Crystal	Symmetry	System	Method	Mg insertion capacity [mAh/g]
TiSe2	Fd-3m	element: Mg	r²SCAN+rVV10	63